DFT results

crystal  symmetry  case  method  calculated energy band gap [eV]
orthorhombic NiPdSi2  Pmm2  -  TPSS  0.00
hexagonal GaLuO3  P63/mmc  under biaxial strain of +0.5% in the (0001) plane  TPSS  2.70
orthorhombic NbTaAsP  Imm2  under biaxial strain of +0.5% in the (100) plane  DFT (LDA)  0.00
NbWO4  Cmmm  +1.2% biaxial strain in the (001) plane  DFT-PBEsol  0.00